According to PBEsol, Sc2GaBN4 in P3m1 (constrained to the GaAl2BN4 lattice) has a hole effective mass m_h* harmonically averaged over directions of 0.865 mₑ.
In the lab, unstrained TiO2 (anatase, I41/amd) shows a hole mass of 0.8 m_e (298 K). At the RPBE level, TiO2 in Fd-3m (-2.25% biaxial strain in the (110) plane) (remark: doubtful) shows a hole effective mass m_h* harmonically averaged over directions of 1.366 mₑ.